Simulation summary

When the (111) HgCrO4 surface [Cmcm] (no spin) is calculated with r2SCAN+rVV10, the surface energy per unit area is 0.49 J/m^2.
When the (110) surface of K3SiF7 [P4/mbm] is calculated with r2SCAN+rVV10, the surface energy per unit area is 0.41 J/m^2.
When the (021) surface of Y3Pt [Pnma] is calculated with r2SCAN, the surface energy per unit area is 1.12 J/m^2.
We ran r2SCAN+rVV10 on the (20-3) NbCl4 surface [C2/m] and found that its surface energy per unit area is 0.14 J/m^2.
We ran r2SCAN+rVV10 on the (10-1) surface of CaGa2O4 [P21] and found that its surface energy per unit area is 1.24 J/m^2.
When the (101) Ag2In2SeS3 surface [C2] is calculated with r2SCAN, the surface energy per unit area is 0.46 J/m^2.
We ran r2SCAN on the (001) MgAg6Cd surface [Pmm2] and found that its surface energy per unit area is 0.94 J/m^2.
When the (11-26) Ti3N2 surface [R-3c] is calculated with r2SCAN, the surface energy per unit area is 2.46 J/m^2.
When the (112) Ca7SiN6 surface [Pbcn] is calculated with r2SCAN, the surface energy per unit area is 1.12 J/m^2.
When the (001) Bi5Ti2O12 surface [C2/m] is calculated with r2SCAN, the surface energy per unit area is 0.30 J/m^2.
When the (101) NbMo3 surface [Immm] is calculated with r2SCAN, the surface energy per unit area is 3.32 J/m^2.
We ran r2SCAN on the (110) Mn4Fe2Ga3 surface [I4/mmm] and found that its surface energy per unit area is 1.43 J/m^2.
When the (001) surface of chalcopyrite ZnGeSb2 [I-42d] is calculated with r2SCAN+rVV10 (remark: may be polar), the surface energy per unit area is 0.77 J/m^2.
We ran r2SCAN on the (30-31) D019 Ti3Al surface and found that its surface energy per unit area is 2.19 J/m^2.
When the (110) surface of AgCdAlTe3 [I-42d] is calculated with r2SCAN, the surface energy per unit area is 0.30 J/m^2.
We ran r2SCAN+rVV10 on the (102) CuIn5Te8 surface [P-4] and found that its surface energy per unit area is 0.45 J/m^2.
We ran PBEsol on the (100) LiY3Te4 surface [I4/mmm] and found that its surface energy per unit area is 0.43 J/m^2.
We ran r2SCAN on the (112) surface of Pa3Ru7P4 [C2/m] and found that its surface energy per unit area is 1.71 J/m^2.
When the (120) Ag2CdSiS4 surface [Pmn21] is calculated with r2SCAN+rVV10 (remark: perhaps lowered by a distortion), the surface energy per unit area is 0.39 J/m^2.
We ran r2SCAN on the (211) surface of HgAuSeF [Pmma] and found that its surface energy per unit area is 0.08 J/m^2.
We ran r2SCAN+rVV10 on the (10-1) La3SnTe2 surface [C2/c] and found that its surface energy per unit area is 0.66 J/m^2.
We ran r2SCAN on the (210) RaRhP surface [P213] and found that its surface energy per unit area is 0.78 J/m^2.
When the (11-23) surface of RhB [P63/mmc] is calculated with r2SCAN, the surface energy per unit area is 2.15 J/m^2.
When the (11-22) GaTiO3 surface [P-31m] is calculated with r2SCAN, the surface energy per unit area is 0.94 J/m^2.
We ran r2SCAN on the (015) Mn4RuAl5 surface [Pmmm] and found that its surface energy per unit area is 1.64 J/m^2.
When the (010) Cu2CdGeTeSe3 surface [Cm] is calculated with r2SCAN+rVV10, the surface energy per unit area is 0.57 J/m^2.
We ran r2SCAN on the (130) surface of Sc4BiS2 [Cmcm] and found that its surface energy per unit area is 0.73 J/m^2.
We ran r2SCAN on the (101) V5Ge2B surface [I4/mcm] and found that its surface energy per unit area is 2.25 J/m^2.
When the (105) CuMnGaS3 surface [I-42d] is calculated with r2SCAN, the surface energy per unit area is 0.63 J/m^2.
We ran r2SCAN on the (20-1) La2PtSi2 surface [C2/m] and found that its surface energy per unit area is 0.63 J/m^2.
We ran r2SCAN on the (100) MgP2 surface [Pna21] and found that its surface energy per unit area is 0.55 J/m^2.
We ran r2SCAN+rVV10 on the (101) Sb5Se5S2 surface [C2/m] and found that its surface energy per unit area is 0.28 J/m^2.